r2SCAN predicts that Ag2CuSiSe4 (I-4) has an unscreened Drude ħω_p of 2.23 eV, a minimum unscreened plasma energy over polarizations of 2.08 eV, a lowest plasmon excitation energy of 1.35 eV, a width of the transparency window above the plasmon of 0.00 eV, a solar absorptivity of the opaque material of 73 % and a luminous transmittance of a 10 nm thick film of 86 %.
r2SCAN gives orthorhombic Ga$_{2}$ZnPdSr$_{2}$ (Ibam, no. 72) a magnitude of C$_{Q}$(Pd) of 51.9 MHz, a max. NQR freq. (Pd) of 14.5 MHz, a principal component of the electric field gradient at the zinc site of -0.88 ×10²¹ V/m², a zinc electric field gradient (EFG) asymmetry parameter of 0.36, a magnitude of C$_{Q}$(Zn) of 2.60 MHz and a max. NQR freq. (Zn) of 0.763 MHz.
r2SCAN predicts that Y$_{3}$Pt$_{2}$Sn$_{3}$ (P$\bar{6}$2m) has an average Bader volume per Y atom of 15.3 Å^3, an average Bader volume per Pt atom of 27.4 Å^3 and an average Bader volume per Sn atom of 29.0 Å^3.
r2SCAN shifted to the HSE06 gap predicts that CuCd(SeO3)2 (P21/c) has a RI at 589 nm (along b) of 1.84, an index of refraction at 589 nm along a principal axis tilted 20° from a of 1.90 and a refractive index n for 589 nm light polarised at 17° to the c axis of 1.94.